Computed values

gas-phase dissociative ionization e⁻ + iPr → CMe2⁺ + H + 2 e⁻, parent molecule: isopropyl radical by B2GP-PLYP-D3(BJ)//ωB97X-D3(BJ) (remark: not checked against measurements) → minimum energy thermochemically required for the reaction at 0 K 11.86 eV
Si_2O≡Si• defect near the interface of the Al-doped HfO2/SiO2/Si(001) stack, at a depth of 0.5 Å in Si, measured from interface 4 between its lower (001) face and SiO2 by HSE06 (remark: one site in one model; this method failed its lab check) → thermodynamic transition level ε(0/-1) relative to the Si valence band maximum 1.13 eV, depth of the (0/-1) transition level below the Si conduction band edge 0.00 eV, 0/-1 CTL referenced to the VBM of amorphous HfO2 4.69 eV, conduction band minimum of amorphous HfO2 minus the (0/-1) charge transition level 0.87 eV, 0/-1 CTL referenced to the VBM of amorphous SiO2 4.94 eV, conduction band minimum of amorphous SiO2 minus the (0/-1) charge transition level 2.53 eV
elementary step AlHI2* → AlHI* + I* at the Al/Co-terminated (110) surface of CoAl by rev-vdW-DF2 (remark: this method missed its lab check; an adsorbate has partly split; the barrier may be too low, as DFT didn't follow the whole path) → transition-state energy relative to the adsorbed reactant 0.21 eV
clean Mo(110), reaction MoO2Cl2 → MoOCl2* + O* at a full inhibitor layer of hexanethiol (bound by HexSH → C6H13* + S* + ½ H2; 2.6 per nm²), 1.54 nm² surface unit cell by optB88-vdW//r2SCAN+rVV10 (remark: not checked against measurements; from a constrained structure, not a true saddle; other bonds change too; the inhibitors move aside, over an unknown barrier) → ΔETS (vs. separated reactants) -2.32 eV, change in transition-state energy on inhibition, inhibited minus uninhibited, most favourable site on each surface 2.30 eV
SiF adlayer/TiSi(210) (Si-terminated, b < c < a), 0.97 nm² surface supercell by optB88-vdW//rev-vdW-DF2 (remark: not checked against measurements; lies above a mixture of thinner and denser layers in rev-vdW-DF2) → coverage-dependent average formation energy per adsorbate, θ = 4.1 nm⁻², relative to HF, SiH4 and H2 in the gas phase -1.43 eV
tetragonal (P42/nmc) HfO2, clamped to the polar phase's (101) plane at -2% biaxial strain, in its own lowest orientation by r2SCAN+rVV10 → effective coordination number around Hf 6.6, mean interatomic distance from Hf to its bonded neighbors 2.123 Å, effective coordination number around O 3.3, mean interatomic distance from O to its bonded neighbors 2.123 Å
adsorbed CH3CHNCH3 on Al-terminated θ-CuAl2(001) by rev-vdW-DF2 (remark: this method missed its lab check on binding energies) → ΔG of adsorption at 200 °C and a pressure of 10 Pa, harmonic adsorbate model -0.75 eV, ΔG of adsorption at 300 °C and a pressure of 10 Pa, harmonic adsorbate model -0.46 eV, ΔG of adsorption at 400 °C and a pressure of 10 Pa, harmonic adsorbate model -0.18 eV
(112) facet of tetragonal WSi2, Si-terminated, with adsorbed NO, 1.24 nm² surface supercell by rev-vdW-DF2 (remark: not checked against measurements) → adsorption energy per adsorbate averaged over the adlayer, 0.8 per square nanometre, negative if bound -2.66 eV
ZrO2:Ce (Pca2₁, Ce on 12.5% of cation sites), (111)-oriented film at +2% biaxial strain, single Zr28Ce4O64 special quasirandom structure by r2SCAN (remark: not checked against measurements) → lattice constant a 5.369 Å, unit-cell edge b 5.167 Å, c 5.188 Å
the aqueous cleavage of the Si-N bond of Si(NHSiH3)2(OH)-NHSiH3 (a cluster model of silicon nitride) by H2SO4, 3 further explicit waters, etchant at 1 mol/L, its parts already together, an alternative to the lowest path found, associative path by PBE0-D3(BJ)/SMD//B3LYP-D4 (remark: this method missed its lab check; ωB97M-V's Si-N barriers are far below those from measured etch rates) → Gibbs free energy of activation ΔG‡ at 25 °C for the greatest climb from the reactants or any previously reached minimum 30.6 kJ mol⁻¹
amorphous phase of InGaZnO4 (270 K/ps quench), O atom (bonded to 3 In and 1 Zn; 3.56 Å from the defect) at interstitial H (charge -1; as a hydroxyl; nearest metals In at 2.7 Å, In at 2.8 Å, Ga at 3.2 Å, In at 3.5 Å and Zn at 3.5 Å) by HSE06 on r2SCAN geometries (remark: such values missed their lab check; a learned potential made the glass; it may ionize in a larger cell; metals trap two of the electrons, and in HSE06 such forms are almost never as stable as charge +1) → oxygen-17 quadrupolar coupling C_Q -2.42 MHz
gas-phase dissociative electron attachment e⁻ + HMe-amd → CH3NHC(CH3)NCH2⁻ + H, parent molecule: N,N'-dimethylacetamidine by B2GP-PLYP-D3(BJ)//ωB97X-D3(BJ) (remark: not checked against measurements) → minimum energy thermochemically required for the reaction at 0 K 3.52 eV
amorphous ternary oxide containing gallium and zinc in a mole ratio of 1 to 1, Ga atom (bonded to 5 O at 1.87 to 2.09 Å), pristine, quenched model 2 by HSE06 on r2SCAN geometries (remark: such values missed their lab check; a learned potential made the glass) → ⁷¹Ga quadrupole coupling constant (C_Q) -24.7 MHz
C2H2 adsorbed on Rh(111) precovered with 4.0 CH3C per nm², 1.01 nm² cell by r2SCAN+rVV10//rev-vdW-DF2 (remark: the same calculation in rev-vdW-DF2 missed its lab check on clean surfaces; the slab's lower magnetic state isn't used) → adsorption energy E_ads (negative = bound) -2.99 eV, shift in adsorption energy vs. the clean surface (positive if weaker) 0.16 eV
Al3Zr in I4/mmm, substitutional Zr on the Al sublattice paired with a single Al vacancy, D0₂₃ structure by PBEsol + transition-state theory with r2SCAN vibrations (remark: the same calculation in r2SCAN missed its lab check on diffusion in compounds; may not be converged with the cell's size) → log10 of the defect diffusion coefficient along the c axis in cm²/s at 300 °C -20.9
amorphous In-Ga-Zn oxide (In:Ga:Zn = 4:1:1), Zn atom (bonded to 5 O; 3.68 Å from the defect) at interstitial H (charge +1; as a hydroxyl; nearest metals Ga at 2.4 Å, In at 2.6 Å, In at 2.6 Å, In at 2.9 Å and Ga at 3.2 Å) by LAK on r2SCAN geometries (remark: such values missed their lab check; a learned potential made the glass) → ⁶⁷Zn quadrupole coupling C_Q (eQV_zz/h) -27.3 MHz
CH2C(C)CO* fragmentation step giving CH2CC* + CO* on an Ru(10-15) slab by optB88-vdW//rev-vdW-DF2 (remark: the same calculation in rev-vdW-DF2 missed its lab check) → transition-state energy relative to the adsorbed reactant 0.09 eV
amorphous In-Ga-Zn oxide (In:Ga:Zn = 1:1:4), In atom (neighbours O at 2.00, 2.09, 2.10 and 2.11 Å; nearest metal Zn at 3.15 Å; 2.5 Å from the defect) at an O vacancy (charge +1; the missing O was bonded to 1 In, 1 Ga and 2 Zn; nearest metals Ga at 1.8 Å, Zn at 2.2 Å, In at 2.5 Å, Zn at 2.6 Å and Zn at 3.2 Å) by r2SCAN (remark: not checked against measurements; a learned potential made the glass; this method's Ga and In couplings were 30 to 70% too small in two measured radicals; the isotropic part lacks core polarization; this form is never the stable one in HSE06) → a_iso(¹¹⁵In) 49.4 MHz, ¹¹⁵In hyperfine interaction along the principal axis of weakest coupling 45.6 MHz, ¹¹⁵In hyperfine coupling tensor principal component (intermediate in magnitude) 46.9 MHz, ¹¹⁵In HFCC (largest-magnitude principal component) 55.7 MHz
H-terminated Si0.5Ge0.5(001)-(2×1) apart from the reaction site, pseudomorphically strained to Si (−2.0%), reaction Ge2H6(g) → GeH3* + GeH3* (dissociative adsorption) at the two atoms of one dimer (bare Ge and bare Ge), surface cell area 2.36 nm² by rev-vdW-DF2//r2SCAN+rVV10 (remark: not checked against measurements; one random arrangement of the alloy; other bonds change too; the product isn't quite the equation's) → overall reaction energy, from the separated reactants to the product -0.61 eV
NH2NH* fragmentation step giving NH2* + NH* on an Ir(111) slab by rev-vdW-DF2 (remark: not checked against measurements) → reaction energy for separately adsorbed reactants and products -1.06 eV
O vacancy capturing one H in amorphous In-Ga-O (In:Ga = 1:1) by DD-PBE0 (remark: a learned potential made the glass; not checked against measurements; some of its traps are shallow in r2SCAN, and may ionise in a larger cell) → standard deviation of the ε(+1/-1) transition level across defect sites 0.34 eV, site-to-site variation (standard deviation) of the +1/-1 level, after any energetically favourable hop at each charge 0.30 eV
otherwise H-covered Si(001)-2×1, band of the antisymmetric Si-H stretch of SiH3 bonded to Ge (2 modes per cell) at the reacting site after the step Si2H6(g) → SiH3* + SiH3* (at neighbouring atoms of two dimers in one row (bare Si and bare Ge)), 2.4 nm² cell by rev-vdW-DF2 (remark: the product may have lower forms) → mean length of the bonds involved in the stretch 1.496 Å
rutile SnO2, substitutional Cl impurity at the O site by DD-RSH-CAM → minimum Cl–Sn interatomic distance in charge state +1 2.36 Å, off-centre displacement of the Cl atom at charge +1 0.29 Å
clean Cu(111), reaction [C4H9S]* + Hf(NMe2)4 → NMe2* + [C4H9S]Hf(NMe2)3* (Hf(NMe2)4 = tetrakis(dimethylamido)hafnium) at a full inhibitor layer of diethyl sulfide (bound by Et2S → C4H9S* + ½ H2; 2.7 per nm²), less one molecule per cell,, supercell area 1.48 nm², p_gas = 10 Pa by transition-state theory on rev-vdW-DF2//r2SCAN+rVV10 (remark: not checked against measurements; with estimated vibrations) → lg(k/s⁻¹) for the reaction starting from the adsorbed state, 250 °C -7.3